{"compound": "Fe2CoNi", "space_group": "P4/mmm", "system": "-0.5% biaxial strain in the (001) plane", "method": "PW91", "calculated VBM–CBM gap [eV]": 0.0}
{"compound": "PbZnI4", "space_group": "P3m1", "system": "-1.2% biaxial strain in the (0001) plane", "method": "HSE06@PBE", "calculated VBM–CBM gap [eV]": 1.9}